Computed values

With r2SCAN+rVV10, we obtain for Ca1 O3 U1 (space group Pnma) a largest atomic moment of 1.64 μB, a magnetisation of 0.32 T and a lead of parallel spins over the best other order of 3 meV per magnetic atom.

With DFT-r2SCAN, we obtain for Ca1 Li2 (space group P6₂22) a density of 1.03 g/cm³, an energy above competing phases of 79 meV/atom, a cohesive energy of 1.69 eV/atom and a states at Fermi level of 0.80 per eV per atom.

With an optimally tuned hybrid (PBE-based, with a spin-orbit correction), we obtain for Cs2 F6 In1 Na1 (space group Fm3̄m) a calculated excess of the least direct gap over the band gap, by the optimally tuned hybrid of 0.00 eV.

With DFT-r2SCAN, we obtain for Co1 H2 Ni2 (space group Immm) a net magnetic moment of 0.00 μB per atom.